Computed values

K2NiF4-type K2MgF4
functional: r2SCAN meta-GGA
nearest-neighbour Mg–F distance: 1.98 Å
nearest-neighbour K–F distance: 2.63 Å

Sc3C4 (P4/mnc), Sc 2p core level, reference: scandium, in space group 194
functional: r2SCAN meta-GGA
Fermi-referenced EB: 398.37 eV
core-level shift (CLS): 0.07 eV
initial-state contribution to the binding energy shift: -0.68 eV
final-state part of the XPS binding energy shift: 0.75 eV

dolomite-type BaTi(BO3)2, negative charge carriers (e⁻)
functional: HSE06 + spin-orbit coupling
peak relaxation-time-normalized power factor at 300 K: 9.4 ×10¹⁰ W/(m K² s)
peak relaxation-time-normalized power factor at 600 K: 17 ×10¹⁰ W/(m K² s)
peak relaxation-time-normalized power factor at 900 K: 25 ×10¹⁰ W/(m K² s)

Y2Ru3Ge5 (Ibam)
functional: r2SCAN + spin-orbit coupling
remark: The undoped crystal's own electrons and holes change the coefficient by 10 μV/K or more up to 10²⁰ per cm³ at 300 K, up to 10²¹ at 600 K and up to 10²¹ at 900 K, and the second set's often at heavier doping and lower temperature too. Those values hang on the overlap, and on giving electrons and holes the same relaxation time. HSE06 gives these bands no gap
intrinsic thermopower at 300 K with a scattering rate proportional to the density of states: 0 uV/K
intrinsic thermopower at 600 K with a scattering rate proportional to the density of states: 1 uV/K
intrinsic thermopower at 900 K with a scattering rate proportional to the density of states: 2 uV/K

Ag3Sc3TiSe8 (R-3m)
functional: r2SCAN meta-GGA
dimensionless Fröhlich hole–phonon coupling constant: 1.07
Eb (hole polaron): 25 meV
m* (hole polaron): 0.42 m_e
average longitudinal optical (LO) phonon energy: 24 meV

RbHB2P2O9 (P21/c), at 600 K
functional: r2SCAN meta-GGA
a-axis phonon thermal conductivity κph: 1.5 W/(m·K)
κL along b: 1.2 W/(m·K)
lattice thermal conductivity along the c axis: 1.3 W/(m·K)

HfTi7N8 (Fm-3m), Ti(2p) photoemission peak, reference: titanium, in space group 194
functional: r2SCAN meta-GGA
Fermi-referenced EB: 454.77 eV
core-level shift (CLS): 0.97 eV
initial-state contribution to the binding energy shift: 1.11 eV
final-state part of the XPS binding energy shift: -0.14 eV

CsCl-type YIn
functional: r2SCAN meta-GGA
room-temperature resistivity: 28 μΩ-cm

BaIn2Te2Se2 (Cccm)
functional: r2SCAN and r2SCAN+rVV10
highest polar longitudinal optical phonon frequency: 220 cm-1

Al2SbP (I-42d)
functional: r2SCAN + spin-orbit coupling
intrinsic carrier concentration ni at T = 900 K: 1.3e+16 cm^-3

K4CdAs2 (R-3m), negative charge carriers (e⁻)
functional: HSE06 + spin-orbit coupling
peak relaxation-time-normalized power factor at 300 K: 2.1 ×10¹⁰ W/(m K² s)
peak relaxation-time-normalized power factor at 600 K: 5.7 ×10¹⁰ W/(m K² s)
peak relaxation-time-normalized power factor at 900 K: 10 ×10¹⁰ W/(m K² s)

Yb3P6O6N8 (P-3)
functional: r2SCAN meta-GGA
constant-volume specific heat (Cv, 298 K): 0.388 J/(g K)

Fe7Ir (P4/mmm)
functional: DFT (PBEsol)
minority-spin electron-phonon coupling constant λ: 0.25
minority-spin transport electron-phonon coupling constant: 0.26

LaSb5O12 (R-3m)
functional: r2SCAN meta-GGA
constant-volume specific heat (Cv, 298 K): 0.362 J/(g K)

Zn2Pt3O8 (C2/m)
functional: r2SCAN meta-GGA
εs: 11

TaN (I41md)
functional: r2SCAN meta-GGA
remark: signs depend on the cell's orientation
piezoelectric polarisation per unit strain, e15: -0.05 C m⁻²
piezoelectric polarisation per unit strain, e31: 0.56 C m⁻²
piezoelectric polarisation per unit strain, e33: -1.46 C m⁻²

Mn2FeF6 (P42/mnm)
functional: r2SCAN+U
E_f: -2.8 eV atom⁻¹

BaAg2SnS4 (I222), negative charge carriers (e⁻)
functional: HSE06 + spin-orbit coupling
Seebeck coefficient S at T = 300 K and doping concentration 1e+18 cm⁻³: -347 uV/K
Seebeck coefficient S at T = 300 K and doping concentration 1e+19 cm⁻³: -163 uV/K
Seebeck coefficient S at T = 300 K and doping concentration 1e+20 cm⁻³: -46 uV/K

Al5C3N (P63/mmc)
functional: r2SCAN meta-GGA
average linear thermal expansion coefficient at 300 K: 6.5 ×10⁻⁶ K⁻¹
average linear thermal expansion coefficient between 300 and 1000 K: 8.5 ×10⁻⁶ K⁻¹
direction-averaged linear thermal expansivity at 300 K from a full quasi-harmonic calculation: 6.9 ×10⁻⁶ K⁻¹
Grüneisen parameter γ at 300 K: 1.40
thermal pressure coefficient γV at 300 K: 3.4 MPa/K
zero-point lattice expansion ΔV/V: 0.94 % of volume

LaAgZnAs2 (P3m1)
functional: r2SCAN + spin-orbit coupling
remark: The undoped crystal's own electrons and holes change the coefficient by 10 μV/K or more up to 10¹⁸ per cm³ at 600 K and up to 10¹⁹ at 900 K, and the second set's often at heavier doping and lower temperature too. Those values hang on the gap, and on giving electrons and holes the same relaxation time. r2SCAN usually makes a gap too narrow. HSE06 gives these bands a gap of 0.71 eV
electrical conductivity per relaxation time σ/τ of the undoped material at 300 K: 4.6e-05 ×10¹⁸ per Ω m s
electrical conductivity per relaxation time σ/τ of the undoped material at 600 K: 0.024 ×10¹⁸ per Ω m s
electrical conductivity per relaxation time σ/τ of the undoped material at 900 K: 0.30 ×10¹⁸ per Ω m s

KNd2CuS4 (Cmcm)
functional: r2SCAN meta-GGA
remark: 4f levels left out
energy above the hull (EAH): 0.0 meV/atom
ρ_calc: 4.37 g/cm3

Sm2MoO6 (C2/c), at 600 K
functional: r2SCAN meta-GGA
size of cubic forces relative to harmonic forces in per cent for classical thermal motion: 20
Γ_4ph as a percentage of Γ_total for heat-carrying phonons: 9
percentage contribution of tunneling to thermal conductivity: 39

Ca5Ga6O14 (Cmc21)
functional: r2SCAN meta-GGA
largest electro-optic tensor element rij: 0.56 pm/V
maximum n³r: 3.25 pm/V
largest electro-optic n³r normalised to the permittivity along the field: 0.28 pm/V

Sr3TbRhO6 (R-3c)
functional: r2SCAN meta-GGA
rms atomic displacement of strontium per Cartesian direction at 298 K: 0.075 Å
rms atomic displacement of terbium per Cartesian direction at 298 K: 0.063 Å
rms atomic displacement of rhodium per Cartesian direction at 298 K: 0.056 Å
rms atomic displacement of oxygen per Cartesian direction at 298 K: 0.082 Å